Simulation summary

formula & symmetry & system & theory & remark & result \\
\hline
AuNi4Sc & F-43m & - & SOGGA & - & lowest zone-center optical phonon frequency (negative if imaginary) 122.4 cm-1 \\
In6PSb5 & C222 & P = 2 GPa & PBEsol & - & lowest zone-center optical phonon frequency (negative if imaginary) 31.91 cm-1 \\
AlAgLaSi2 & I4mm & - & PET-OMat-S (machine-learned potential) & - & lowest zone-center optical phonon frequency (negative if imaginary) 77.59 cm-1 \\
V2Ta3 & I4/mmm & - & r2SCAN & - & lowest zone-center optical phonon frequency (negative if imaginary) 67.99 cm-1 \\
CrGe2 & P6222 & - & HSE06 & - & lowest zone-center optical phonon frequency (negative if imaginary) 120.9 cm-1 \\
CrCa2N2 & C2/m & - & r2SCAN & - & lowest zone-center optical phonon frequency (negative if imaginary) 144.4 cm-1 \\
PtGe2 & Pnnm & - & r2SCAN & - & lowest zone-center optical phonon frequency (negative if imaginary) 80.38 cm-1 \\
NbRuCu & I4mm & - & PET-MAD-S 1.6 (machine-learned potential) & - & lowest zone-center optical phonon frequency (negative if imaginary) 176.3 cm-1 \\
HgZn3Se2Te2 & P3m1 & - & r2SCAN & - & lowest zone-center optical phonon frequency (negative if imaginary) 19.10 cm-1 \\
ZnLi2 & Cmcm & - & PBEsol & - & lowest zone-center optical phonon frequency (negative if imaginary) 34.07 cm-1 \\
CoIrTiGe & I-4m2 & -1% strain applied along the [001] axis & SG4 & - & lowest zone-center optical phonon frequency (negative if imaginary) 120.4 cm-1 \\
AgPtY2 & Fm-3m & - & PBEsol & - & lowest zone-center optical phonon frequency (negative if imaginary) 52.29 cm-1; 300 K electron mean free path 5.559 nm \\
RePbF6 & R-3 & - & MACE-MPA-0 (machine-learned potential) & - & lowest zone-center optical phonon frequency (negative if imaginary) 43.58 cm-1 \\
ZrNi2 & Fd-3m & - & PBEsol & - & lowest zone-center optical phonon frequency (negative if imaginary) 98.23 cm-1 \\
LaPdCuZn & R3m & -1.2% biaxial strain in the (11-20) plane & r2SCAN & - & lowest zone-center optical phonon frequency (negative if imaginary) 82.26 cm-1 \\
Ga7P3As3Sb & R3m & -1.2% uniaxial strain along [0001] & MACE-MPA-0 (machine-learned potential) & - & lowest zone-center optical phonon frequency (negative if imaginary) 33.22 cm-1 \\
HfAgSn2 & P4/mmm & - & PBEsol & - & lowest zone-center optical phonon frequency (negative if imaginary) 82.26 cm-1; phonon-limited in-plane resistivity ρ_ab at room temperature 26.70 micro-ohm cm; c-axis ρ_e-ph at room temperature 24.98 micro-ohm cm; electron-phonon coupling constant λ 0.707; 300 K electron mean free path 5.533 nm \\
ordered In0.8Ga0.2As0.2Sb0.8 & R3m & P = 1.5 GPa & r2SCAN & - & lowest zone-center optical phonon frequency (negative if imaginary) 26.71 cm-1 \\
Sn5Ge4Si & Imm2 & +0.75% shear strain between [001] and [100] & PBEsol & - & lowest zone-center optical phonon frequency (negative if imaginary) 34.01 cm-1 \\
MnGe & P213 & - & HSE06 & doubtful & lowest zone-center optical phonon frequency (negative if imaginary) 45.73 cm-1 \\
TiAs2O6F2 & P-3m1 & - & HSE06+D3 & - & lowest zone-center optical phonon frequency (negative if imaginary) -85.73 cm-1 \\
MgK2GeS4 & I-42m & - & r²SCAN+D3(BJ)-ATM & - & lowest zone-center optical phonon frequency (negative if imaginary) 96.40 cm-1; average ε_∞ 4.076; long-wavelength index of refraction (isotropic average) 2.019; birefringence Δn (n_e − n_o) 0.121 \\
ordered In2.5Ga0.5S4 & I-4 & P = 4 GPa & PBEsol & - & lowest zone-center optical phonon frequency (negative if imaginary) -75.57 cm-1 \\
AlAg2La2 & Immm & - & PBEsol & - & lowest zone-center optical phonon frequency (negative if imaginary) 57.45 cm-1 \\
SnNiSc & F-43m & - & LDA & - & lowest zone-center optical phonon frequency (negative if imaginary) 179.1 cm-1 \\
VNbMgO2F8 & Cm & +3.6% uniaxial deformation along [100], cell otherwise fixed & r²SCAN+D3(BJ) & - & lowest zone-center optical phonon frequency (negative if imaginary) 48.21 cm-1 \\
Ba6Se3TeS2 & C2/m & -3% biaxial (001) strain at constant perpendicular cell length & r2SCAN & - & lowest zone-center optical phonon frequency (negative if imaginary) 48.26 cm-1; average ε_∞ 4.923; long-wavelength index of refraction (isotropic average) 2.219 \\
Cu7Ge & Fm-3m & - & GFN1-xTB (tight binding) & - & lowest zone-center optical phonon frequency (negative if imaginary) 56.73 cm-1 \\
InGa3P3Sb & Pm & - & PBEsol & - & lowest zone-center optical phonon frequency (negative if imaginary) 42.47 cm-1 \\
ordered Ba0.5Ca0.5ZnCd & P-3m1 & - & HSE06 & - & lowest zone-center optical phonon frequency (negative if imaginary) 56.16 cm-1 \\
WV3 & Fm-3m & - & HSE06 & - & lowest zone-center optical phonon frequency (negative if imaginary) 200.4 cm-1 \\
Pt2Sc3 & P-3m1 & - & PBEsol & - & lowest zone-center optical phonon frequency (negative if imaginary) 95.09 cm-1; phonon-limited in-plane resistivity ρ_ab at room temperature 18.40 micro-ohm cm; c-axis ρ_e-ph at room temperature 14.86 micro-ohm cm; electron-phonon coupling constant λ 0.213; 300 K electron mean free path 10.25 nm \\